First-principles data

RPBE on r²SCAN geometries predicts that Sn migration by the vacancy mechanism in MoN (space group Pnma) (on Mo's site, paired with a vacancy of Mo, axes b < c < a) (remark: the same calculation in r2SCAN missed its lab check; the perfect host can distort, which makes this less sure; a structure wasn't relaxed in its final electronic state) has an E<sub>a</sub> for diffusion at constant c<sub>v</sub> of 1.77 eV.
DFT-r2SCAN gives the 14 Ga atoms in amorphous In-Ga-Zn-O (In:Ga:Zn = 3:1:1) (defect-free, quenched sample 5) (remark: not checked against measurements; a learned potential made the glass) an average initial-state Ga 1s binding energy shift of the 9 atoms coordinated by 4 O, relative to the average over all Ga atoms of 0.01 eV and an average initial-state Ga 1s binding energy shift of the 4 atoms coordinated by 5 O, relative to the average over all Ga atoms of 0.03 eV.
RPBE//r²SCAN+rVV10 predicts that the reaction HCl(g) → HCl(surface, split or whole) on amorphous Si<sub>2</sub>N<sub>2</sub>O with 1.7 NH<sub>2</sub>, 3.4 OH and 3.4 NH per nm², after adsorbing 5.1 HCl per nm² (1.18 nm² cell) (remark: not checked against measurements; a rebuilt layer, which a real surface needn't reach; its edge-sharing tetrahedra may be unusually reactive; one patch of a glass that a learned potential made; the starting surface has a lower form) has a mean ΔE<sub>rxn</sub> from zero up to this coverage of -0.77 eV and a ΔE<sub>r</sub> averaged over the coverage interval starting at 3.4 nm⁻² and ending at this coverage of -0.63 eV.
LAK with a full core hole on r²SCAN geometries gives an O atom (neighbours Ga at 1.87 Å (which has 4 O), Ga at 2.00 Å (5 O), In at 2.11 Å (4 O), In at 2.56 Å (5 O)) in amorphous InGaO_x (In/Ga = 1/1) (defect-free, quenched sample 5, 1 eV broadening, energy scale calibrated to ZnO's measured peak) (remark: not checked against measurements; a learned potential made the glass) an O K-edge absorption cross section at the 1st of 2 peaks of 0.81 Mb and a cross section at the 2nd of 2 maxima in the O K-edge NEXAFS of 0.89 Mb.
r²SCAN+rVV10 gives an isolated slab with 6 metal-atom layers built from bulk P21/c Hf<sub>0.5</sub>Zr<sub>0.5</sub>O<sub>2</sub> in the (100) orientation (Hf and Zr in alternate planes, with 1 × (O replaced by 2 F) on each face per 27 Å² cell) (remark: not checked against measurements) an average bond length of surface F bonded to 1 cation of 1.90 Å, a mean q<sub>Bader</sub> of surface F bound to 1 cation of -0.68 e, an average bond length of 2-fold coordinated surface F of 2.10 Å, a ⟨q<sub>Bader</sub>⟩ of surface F_2c of -0.74 e, an average bond length of 2-fold coordinated surface O of 1.96 Å and a ⟨q<sub>Bader</sub>⟩ of surface O_2c of -1.19 e.
RPBE ΔSCF on r²SCAN+rVV10 geometries gives an N atom (bonded to 2 C and Hf) of intact adsorbed Hf(NEtMe)4 on clean NiSi(010) surface (indexed in Pnma with b as the shortest axis) (coverage 0.44 per nm²) (remark: its lab check passed, but had no case like this; the thin slab distorts; the surface is metastable, as it has a lower form; a charge-transfer final state, so the main line may lie higher) a N 1s BE (vs. E<sub>F</sub>, one-point calibration to experiment) of 398.60 eV.
optB88-vdW//rev-vdW-DF2 predicts that the elementary step SiH<sub>3</sub>CH<sub>3</sub>* → CH<sub>3</sub>* + SiH<sub>3</sub>* on CoSi<sub>2</sub>(110) with mixed Co/Si termination (remark: not checked against measurements) has a surface reaction energy ΔE, each adsorbate in its own cell of -0.69 eV.
PBEsol on rescaled r²SCAN geometries predicts that the Mn-H pair (Mn on Ru's site and interstitial H) in Ru (space group P63/mmc) (96-site supercell, 3.30 Å apart, sharing 3 host neighbours, H beside 6 Ru) (remark: not checked against measurements; the functionals find different magnetic states) has a binding energy (positive for attraction) of 0.018 eV.
r²SCAN+rVV10//rev-vdW-DF2 gives AlHF adsorbed on Al-terminated D023-ZrAl<sub>3</sub>(110) (remark: the same calculation in rev-vdW-DF2 missed its lab check) a ΔE<sub>form</sub> with Al(s) and HF(g) as reference states of -2.16 eV.
r²SCAN+rVV10 gives the reaction Sr-O + NH3 → Sr-NH2 + H-O of one molecule with one Sr-O bond in amorphous-phase SrTiO<sub>3</sub> (at one 2.79 Å bond picked as typical, with the attacked Sr bonded to 8 O, and the leaving O to 3 Ti and 2 Sr at angles of 75°, 83°, 88° and 161° to the bond, at the transition state) (remark: a learned potential made the glass; other bonds change too; the attacked bond doesn't fully break) a Bader charge on the attacked Sr atom of 1.61 e, a Bader charge on the leaving O atom of -1.35 e, a QTAIM charge of the molecule's N atom of -1.59 e and a transferred-H Bader charge of 0.56 e.
rev-vdW-DF2//r²SCAN+rVV10 predicts that the etch step (*O)SiF3 + COF2(g) → *OCOF + SiF4(g) (COF2 breaking the last Si-O back bond; once the site has reacted with 2 HF) on amorphous SiO<sub>2</sub> surface with 4.1 fluorine atoms per square nanometer (at the Si that starts bonded to F at 1.56, F at 1.57, F at 1.57 and O at 1.60 Å, whose 1.60 Å bond breaks, 1.45 nm² cell) (remark: not checked against measurements; one patch of a glass that a learned potential made; one site of one small amorphous model; the surface is metastable, as it has a lower form) has a ΔE<sub>ads</sub> prior to reaction (< 0 when bound) of -0.31 eV, an overall reaction energy (isolated reactants to isolated products) of 0.14 eV, a reaction energy ΔE at the most favourable site found (isolated reactants to isolated products) of -0.41 eV and an energy change on forming the adsorbed products from the separated reactants of -0.19 eV.
r²SCAN molecular dynamics predicts that one impact of a neutral 75 eV Ar atom on Si(100)-(2×1) with Cl-saturated dimers (1 Cl on each dimer Si) (incident along the normal, aimed at a point 0.1 Å from the highest Si atom, on a line that passes 0.75 Å from Cl 1.9 Å above the top and 0.10 Å from Si at the top, slab at 0 K, depths below the host's highest atom, negative above it) (remark: one trajectory, not a mean) has a depth of the incident particle at 0.7 fs of -5.51 Å, a depth of the incident particle at 4.1 fs of -4.86 Å, a depth of the incident particle at 7.5 fs of -4.21 Å, a depth of the incident particle at 11 fs of -3.56 Å, a depth of the incident particle at 14.8 fs of -2.92 Å and a depth of the incident particle at 15.7 fs of -2.80 Å.
ωB97M-V/C-PCM//B3LYP-D4 gives the aqueous cleavage of the Si-O bond of Si(OH)3-OGa(OH)2(H2O) (a cluster model of a silicate of Ga) by HF (3 further explicit waters, etchant at 1 mol/L, associative path) (remark: this method missed its lab check; the metal has fewer neighbors than in many solids, so may react far more easily than its film; the metal may hold too few waters; forms with a further bridge, which can be much lower, were left out) a Gibbs energy of activation at 25 °C taken as the largest increase from the reactants or any preceding minimum of 59.0 kJ/mol and a common logarithm of the transition-state theory (TST) rate per bond per second in 1 molar etchant at 25 °C of 2.5.
r²SCAN+rVV10 predicts that a substrate-free HfO<sub>2</sub> film with a thickness of 6 cation layers, cut parallel to the (111) plane of the polar Pca21 crystal (polar axis c, with 1 × (OH⁻ added on the positive face and H⁺ added on the negative face), doped with 1 La for Hf and 1 interstitial H per 45 Å² cell, dopants in the outermost cation layer at the polarization's positive face) (remark: this method missed its lab check; includes a lasting rearrangement of the host) has an energy of segregation from the slab's innermost layers (negative when energetically favourable) of -2.850 eV per La.
r²SCAN+rVV10 gives one N2 molecule in amorphous CaMgSi2O6 (at one cell's lowest site, centred 1.94 Å from the nearest atom of the undisturbed glass, closest contact N to Mg 2.33 Å) (remark: not checked against measurements; a learned potential made the glass; bonds of the glass change) a solution energy (relative to the free gas, negative if bound) of 0.53 eV and a zero-point energy correction to the solution energy of 0.06 eV.
LC-ωPBE-D3(BJ)/SMD//B3LYP-D4 predicts that the aqueous cleavage of the In-O bond of In(OH)<sub>2</sub>(H<sub>2</sub>O)-OSn(OH)<sub>3</sub> (a cluster model of an oxide of In, Ga, Zn or Sn, such as IGZO or ITO) by HF<sub>2</sub>⁻ (3 further explicit waters, etchant at 1 mol/L, a path on which the metal first binds the new group) (remark: this method missed its lab check; includes the metal's uptake of water; the metal may hold too few waters; forms with a further bridge, which can be much lower, were left out) has a G<sub>rel</sub> of the reactant complex (RC) at 25 °C, with the infinitely separated reactants set to zero of -87.7 kJ/mol, a ΔG at 25 °C from the separated reactants to the first transition state (In–F bond formation with hydrogen transfer) of -68.4 kJ/mol, a relative Gibbs energy of intermediate 1 (bond intact, new group other than H2O on the metal center, 25 °C, separated reactants = 0) of -113.6 kJ/mol, a relative Gibbs free energy of transition state 2 vs. separated reactants, In–F bond forming and In–O bond breaking, at 25 °C of -77.9 kJ/mol, a ΔG of the second intermediate vs. separated reactants (bond intact, new ligand other than H2O on the metal, 25 °C) of -138.1 kJ/mol and a ΔG‡ for In-O bond cleavage via TS3 measured from the separated reactants at 25 °C of -85.3 kJ/mol.
r²SCAN+rVV10 gives a 5-atom Nb cluster on monolayer WS2 (lowest form found, unreacted with the surface) (remark: this method missed its lab check; the intact adatom is only metastable) an energy per atom to break the cluster up completely into isolated adatoms on the surface of 2.18 eV and a binding energy of one atom to the rest of the adsorbed cluster, relative to an isolated adatom (positive if bound) of 3.03 eV.
ωB97X-D3(BJ) gives gaseous ScEt2(NH2)⁻ (doublet, rearranged, anion of: amidodiethylscandium) a ZPE correction of 4.037 eV.
DFT-r2SCAN predicts that interstitial oxygen near the interface between amorphous ZrO<sub>2</sub> and the underlying amorphous Al<sub>2</sub>O<sub>3</sub> (0.2 Å into the amorphous Al2O3 from interface 2, bonded to 1 Al + 1 O + 2 Zr at charge 0, bonded to 2 Al + 1 Zr at charge -2) (remark: one site in one model; the defect moves or rebonds away from this site; not converged with the cell's size; its depth differs with its charge; the same calculation in HSE06 missed its lab check) has a defect level (0/-2) above E<sub>V</sub> of a-ZrO<sub>2</sub> of 1.24 eV.
DFT-PBEsol gives the band of the bend of OH bonded to Ga and In (the higher in wavenumber of 2 such; one mode per cell) at the reacting site before the step O-H* + O-HfCl3* → (O)2HfCl2* + HCl (earlier: HfCl4 binds at O-H and loses Cl as HCl) on amorphous InGaZnO<sub>4</sub> with a surface OH density of 6.9 nm⁻² (1.2 nm² cell) (remark: not checked against measurements; one small patch, and a learned potential made the glass; rough, from few k-points) a total in-plane IR intensity per cell (both components added) of 210 km/mol.
PBEsol on r²SCAN geometries gives Ga on Al's site in Mo3Al (space group Pm-3n) (rich limits set by the pure elements or spontaneous vacancies, ignoring other compounds) (remark: not checked against measurements) a dissolution energy of Ga from bulk Ga (Mo-rich) of -0.79 eV and a dissolution energy of Ga from bulk Ga (Al-rich) of 0.17 eV.
r²SCAN+rVV10 gives the reaction H2(g) + F* → H* + HF(g) (exchange with a surface group; the two bonds swap partners) at a surface Ge atom on fluorine-terminated Ge(001)-2×1 surface (2.56 nm² cell) (remark: not checked against measurements) an activation barrier from the adsorbed state of 1.52 eV, an E<sub>TS</sub> − E(separated reactants) of 1.41 eV, a reverse barrier from the adsorbed products of 1.81 eV and an overall energy barrier including desorption (largest rise from any state to a later one) of 1.52 eV.
optB88-vdW//rev-vdW-DF2 gives adsorbed AlH(CH<sub>3</sub>)<sub>2</sub> on the Al/Cu-terminated (001) facet of the η2 phase of CuAl (lattice parameters a > c > b) (remark: the same calculation in rev-vdW-DF2 missed its lab check) an adsorption energy, with more negative values meaning stronger binding of -1.75 eV and a formation energy E<sub>f</sub> with respect to solid aluminum and gaseous CH<sub>4</sub> and H<sub>2</sub> of -0.14 eV.
DFT-PBEsol gives the band of the rock of CH2 bonded to C and N (mixed with the rock of CH3 bonded to C; one mode per cell) at the reacting site after the step N-H* + Hf(NEtMe)4 → N-Hf(NEtMe)3* + HNEtMe on β-Si3N4(0001) with 6.0 NH2 and 6.0 NH per nm² (1.5 nm² cell) (remark: not checked against measurements; the product may have lower forms; rough, from few k-points) a total in-plane IR intensity per cell (both components added) of 0.1 km/mol.
ωB97M-V/C-PCM//B3LYP-D4 gives the hydrolysis of the Si–O bond of Si(CH<sub>3</sub>)(OH)<sub>2</sub>-OSiH<sub>3</sub> (a low-k organosilicate cluster model) in aqueous solution (2 further explicit waters, in pure water, associative path) (remark: this method missed its lab check) a G<sub>rel</sub> of the reactant complex (RC) at 25 °C, with the infinitely separated reactants set to zero of 14.1 kJ/mol, a relative Gibbs free energy of TS1 (Si-O bond forming and 2 H transfers, 25 °C, separated reactants set to zero) of 116.9 kJ/mol, a free-energy difference at 25 °C (first intermediate, an adduct, minus separated reactants) of 116.3 kJ/mol, a G(INT2, adduct) − G(separated reactants) at 25 °C of 58.0 kJ/mol, a free energy of TS3 with respect to the isolated reactants at 25 °C for Si–O bond cleavage with 3 hydrogen transfers of 124.6 kJ/mol and a G<sub>rel</sub> of the product complex (25 °C, reference: infinitely separated reactants) of 28.5 kJ/mol.
PBEsol ΔSCF on r²SCAN geometries predicts that an Al atom (bonded to 4 O at 1.74 to 1.84 Å; 2.0 Å from the defect's centre; 4.0 Å into the amorphous Al2O3 from the electrode's outer plane) at an O vacancy (2.0 Å into the amorphous Al2O3 from the electrode's outer plane) in a stack of TaN(001)/a-Al<sub>2</sub>O<sub>3</sub>/TaN(001) (+4.8 O/nm²) (remark: atoms' shifts narrowly missed their lab check; one small model of the interface; the stack has a lower, rebuilt form; includes a wider rearrangement of the stack; the oxide's binding energies are probably too high) has a Fermi-level-referenced Al 2p binding energy (calibrated with one measured line) of 75.40 eV.
DFT-HSE06 gives a Si atom (bonded to 4 O at 1.60 to 1.63 Å; bonded to the added O; 1.7 Å into the amorphous SiO2 from the SiO2/HfO2 interface nearest the channel's upper face) at interstitial O (charge -2; 3.1 Å into the amorphous SiO2 from the SiO2/HfO2 interface nearest the channel's upper face) in a stack of Si(001)/SiO<sub>2</sub>/HfO<sub>2</sub> stack (remark: one small model of the interface; includes a wider rearrangement of the stack; atoms move off their sites) an IAO-derived net atomic charge q(Si) in the ground state of 1.78 e.
r²SCAN molecular dynamics predicts that the O recoil in Hf1 O2 (monoclinic baddeleyite structure, axes a < b < c, β = 99°, bonded to 3 Hf, 192-atom cell at 0 K, kicked about 3° off [100], 34° from pointing at a bonded neighbour, on a line that passes 1.1 Å from the O atom 2.8 Å ahead, one trajectory after a recoil of 27.1 eV) has an excess potential energy over the defect-free crystal at t = 2.49 fs of 2.12 eV, an excess potential energy over the defect-free crystal at t = 3.74 fs of 5.08 eV, an excess potential energy over the defect-free crystal at t = 5.69 fs of 10.41 eV, an excess potential energy over the defect-free crystal at t = 8.66 fs of 10.19 eV, an excess potential energy over the defect-free crystal at t = 12.74 fs of 9.13 eV and an excess potential energy over the defect-free crystal at t = 18.56 fs of 10.53 eV.
DD-PBE0 on HSE06 geometries gives a copper atom occupying a gallium lattice site (Cu<sub>Ga</sub>) in 3C-GaP (charge -1, spin 1/2, about C1 symmetry, nucleus: P with 1 Cu at 2.29 Å and 3 Ga at 2.33 to 2.36 Å, 2.29 Å from the atom with the most spin) a Voronoi spin population of the atom of 0.102 electrons.
optB86b-vdW on r²SCAN geometries gives a beryllium atom occupying an aluminum lattice site (Be<sub>Al</sub>) in Al2 Pt1 (space group Fm-3m) (rich limits set by the pure elements or spontaneous vacancies, ignoring other compounds) (remark: not checked against measurements) a dissolution energy of Be from bulk Be (Pt-rich) of -0.14 eV and a dissolution energy of Be from bulk Be (Al-rich) of 1.18 eV.
transition-state theory on rev-vdW-DF2//r²SCAN+rVV10 gives the reaction C5H5* → C5H4* + H* (ligand's decomposition on a metal; following CpH → C5H5* + H) on Pt(111) clean surface (1.07 nm² cell) (remark: its electronic state is in doubt) a log10 of the rate constant in s⁻¹ at 100 °C of -3.3, a log10 of the rate constant in s⁻¹ at 200 °C of 0.4, a log10 of the rate constant in s⁻¹ at 300 °C of 2.8 and a log10 of the rate constant in s⁻¹ at 400 °C of 4.6.
rev-vdW-DF2 with HSE06 band edges gives a silicon atom occupying an antimony lattice site (Si<sub>Sb</sub>) in ordered AlSb<sub>0.125</sub>As<sub>0.875</sub> (space group F-43m) (an ordered alloy, with the pure elements as reservoirs) (remark: not checked against measurements) a formation energy (E<sub>F</sub> = E<sub>g</sub>/2) of 0.72 eV and a most stable charge state with the Fermi level at midgap of -1 e.